## non-polar orthorhombic (Pbcn) HfO2 with Y on 6.25% of the cation sites and compensating vacancies on 1.56% of the O sites, with the dopants filling adjacent cation planes in turn, normal to the polar phase's c axis, stress-free, Hf30Y2O63 cell
r2SCAN+rVV10 results
mean Y charge state from Bader partitioning, positive for electron loss: 2.23 e
mean Hf charge state from Bader partitioning, positive for electron loss: 2.73 e
mean O charge state from Bader partitioning, positive for electron loss: -1.37 e

## antipolar orthorhombic Hf0.5Zr0.5O2 (space group Pbca) in which yttrium substitutes for 12.5% of the cations and fluorine for 6.25% of the anions, stress-free, one quasi-random Hf14Zr14Y4O60F4 cell
r2SCAN+rVV10 results
mean Y charge state from Bader partitioning, positive for electron loss: 2.26 e
mean Hf charge state from Bader partitioning, positive for electron loss: 2.73 e
mean Zr charge state from Bader partitioning, positive for electron loss: 2.69 e
mean O charge state from Bader partitioning, positive for electron loss: -1.36 e
mean F charge state from Bader partitioning, positive for electron loss: -0.82 e